Calculated properties

## amorphous HfO2 with 6.7 OH per nm², reaction O-H* + HfCpCl3 → O-Hf(C5H5)Cl2* + HCl (HfCpCl3 = trichloro(cyclopentadienyl)hafnium) at a full inhibitor layer of acetylacetone (enol) (bound by Hacac + OH* → C5H7O2* + H2O; 3.3 per nm²), less one molecule per cell,, 1.19 nm² cell
ωB97M-V//r2SCAN+rVV10 results
remark: not checked against measurements; from a constrained structure, not a true saddle; one patch of a glass that a learned potential made; the inhibitors move aside, over an unknown barrier; the true top may be higher
transition-state energy referenced to the reactants at infinite separation: 0.12 eV
reaction barrier from the adsorbed state: 0.71 eV
inhibitor-induced shift in transition-state energy (inhibited minus uninhibited surface, each at its best site): 1.29 eV